r2SCAN+rVV10 gives In₃AsTe₃ [Cm, monoclinic] a minimum In–As interatomic distance of 2.63 Å and a minimum In–Te interatomic distance of 2.72 Å. r2SCAN+rVV10 predicts that MoTeS [P6₃mc, hexagonal] has a minimum Mo–S interatomic distance of 2.43 Å and a minimum Mo–Te interatomic distance of 2.71 Å. r2SCAN gives Bi₂O₂S [Pnnm, orthorhombic] a minimum Bi–O interatomic distance of 2.21 Å and a minimum Bi–S interatomic distance of 3.00 Å. r2SCAN gives Ag₂SiO₃ [P2₁2₁2₁, orthorhombic] a minimum Si–O interatomic distance of 1.60 Å and a minimum Ag–O interatomic distance of 2.15 Å. r2SCAN gives Sr5(PO4)3F [P63/m] a minimum P–O interatomic distance of 1.54 Å, a minimum Sr–F interatomic distance of 2.41 Å and a minimum Sr–O interatomic distance of 2.50 Å. r2SCAN predicts that stannite-type CuZn₂InSe₄ has a minimum Cu–Se interatomic distance of 2.41 Å, a minimum Zn–Se interatomic distance of 2.47 Å and a minimum In–Se interatomic distance of 2.60 Å. r2SCAN+rVV10 gives AgPdCl₄ [P1̄, triclinic] a minimum Pd–Cl interatomic distance of 2.30 Å and a minimum Ag–Cl interatomic distance of 2.45 Å. r2SCAN+rVV10 predicts that Bi3InSn2Se8 [C2/m] has a minimum In–Se interatomic distance of 2.74 Å, a minimum Sn–Se interatomic distance of 2.74 Å and a minimum Bi–Se interatomic distance of 2.81 Å. r2SCAN+rVV10 gives Cs₂CdSn₃Se₈ [P2₁2₁2₁, orthorhombic] a minimum Sn–Se interatomic distance of 2.48 Å, a minimum Cd–Se interatomic distance of 2.64 Å and a minimum Cs–Se interatomic distance of 3.65 Å. r2SCAN+rVV10 gives ordered InAs₀.₂₅P₀.₇₅ [Amm2, orthorhombic] a minimum In–P interatomic distance of 2.55 Å and a minimum In–As interatomic distance of 2.60 Å. r2SCAN+rVV10 predicts that BiSb2Te3 [P-3m1] has a smallest antimony–antimony separation d_min of 2.93 Å, a minimum Sb–Te interatomic distance of 3.01 Å and a minimum Bi–Te interatomic distance of 3.05 Å. r2SCAN predicts that MgSc₂S₄ thiospinel has a minimum Mg–S interatomic distance of 2.45 Å and a minimum Sc–S interatomic distance of 2.59 Å.